We ran PET-MAD-S 1.6 (machine-learned potential) on SnSi₅ [No. 156] (remark: without LO-TO splitting) and found that its highest-frequency Γ mode without LO–TO splitting is 494 cm-1.

When HAlO₂ [No. 36] (biaxially strained by -0.8% in the (010) plane) is calculated with PBE+D3(BJ), the CBM effective mass is 0.43 m0.

We ran r²SCAN on GaCu₂ScO₄ [No. 164] (+3% biaxial strain parallel to (0001), zero out-of-plane strain) and found that its energy difference ΔE with respect to the unstrained lattice is 19.35 meV atom⁻¹ and its avg. in-plane stress (+ = tension) is 8.212 GPa.

We ran SevenNet-0 (machine-learned potential) on LiAgCl2 [R-3m] and found that its single-crystal elastic constant C11 is 23.11 GPa, its single-crystal elastic constant C12 is 10.01 GPa, its single-crystal elastic constant C13 is 17.24 GPa, its single-crystal elastic constant C33 is 101.3 GPa and its single-crystal elastic constant C44 is -2.29 GPa.

When Zn₂HfGe [No. 123] is calculated with PBEsol, the incompressibility is 116 GPa.

We ran SevenNet-l3i5 (machine-learned potential) on Al₁₀WTa [No. 149] (under uniaxial strain of +2.4% in the [11-20] direction) and found that its V/N is 15.8 Å3/atom.

When Sc₂CS [No. 156] is calculated with PBE (remark: doubtful), the directionally averaged hole effective mass (harmonic mean) is 1.491 m0.

We ran PBEsol on Mn₂SrSb₂ [No. 164] (remark: not the ground state) and found that its density of states within about 0.2 eV of the Fermi energy is 1.169 states/eV per atom, its spin polarization near the Fermi level is -46.94 % and its highest spin magnetic moment among all atomic sites is 2.994 Bohr magnetons.